First-principles data

Crystal & Symmetry & Case & Functional & Remark & Interstitial H–vacancy binding energy without zero-point correction (positive = attractive) [eV] & Eb of interstitial H to the vacancy (with ZPE, Eb > 0 for attraction) [eV] \\
\hline
hexagonal HfB2 & P6/mmm & hydrogen trapped by the hafnium vacancy, H coordinated by 1 B & r²SCAN & not checked against measurements & 1.24 & 1.28 \\